Calculated properties

formula	symmetry	case	theory	remark	defect formation energy [eV]
orthorhombic germania (GeO2)	Ima2	neutral Cu_i defect, 36-atom cell, Ge-rich	PET-OMat-S+D3(BJ) (machine-learned potential)	-	1.65
In4Ga3AlP8	Pm	neutral In-on-Ga antisite (site 2 of 3), 32-atom cell, from the pure elements	MACE-MPA-0+D3(BJ) (machine-learned potential)	-	0.52
orthorhombic W2V2CN3	Fmm2	neutral v_W defect, 24-atom cell, from the pure elements	DFT (PBEsol)	-	3.02
Nb2AsP	P1	neutral Nb vacancy (site 1 of 4), 24-atom cell, from the pure elements	DFT (PBEsol)	-	4.31
tetragonal Ga9TiSc2	P4/mmm	neutral V_Ga defect (site 1 of 4), 24-atom cell, from the pure elements	HSE06 hybrid DFT	doubtful: it includes the strain energy of another functional's geometry	0.35
Ga6AlAs6Sb	R3m	neutral Ga interstitial, 42-atom cell, from the pure elements	OFR2	doubtful: it includes the strain energy of another functional's geometry	2.40
tetragonal Pd3ScMg2	P4/mmm	neutral V_Pd defect (next to 8 Mg and 6 Pd), 48-atom cell, from the pure elements	r2SCAN meta-GGA	-	1.49
SrPd3CuB	P6/mmm	neutral B vacancy, 36-atom cell, from the pure elements	DFT (PBEsol)	-	0.93